First-principles data

formula; symmetry; system; theory; result
Li₂TeI₆; R-3, no. 148; two-dimensional (2D) nanosheet, 2 layers thick; rVV10; energy of cleavage 0.29 J/m^2
CaMg11Pd; C2/m; neutral Ca vacancy, 52-atom cell; HSE; density of states within about 0.4 eV of the Fermi energy 0.409 states/eV per atom